Computed values

SnWS4 in P2/m, at 4 GPa by rev-vdW-DF2 → N(E) within ~0.2 eV of E_F 0.295 states/eV per atom
Ta₃W₃N₄ in #99, +0.5% uniaxial deformation along [110] by PBEsol → N(E) within ~0.2 eV of E_F 0.298 states/eV per atom, elastic strain energy 0.583 meV/atom, uniaxial stress (+ tensile, − compressive) 3.281 GPa
CaF2-type PtIn₂ by PBE → N(E) within ~0.2 eV of E_F 0.401 states/eV per atom, average v_F 10.89 10⁵ m/s, isotropic shear modulus μ (Hill approximation) 27.60 GPa, E_Hill 75.15 GPa, C11 124.8 GPa, C12 73.06 GPa
rock-salt ScP, at 8 gigapascals by PBE → N(E) within ~0.2 eV of E_F 0.129 states/eV per atom